Computed values

PBEsol+DMFT predicts that L12 Fe3Ga has a largest lasting moment of a d shell in the paramagnet of 1.652 μB and a largest instantaneous moment of a d shell of 2.257 μB.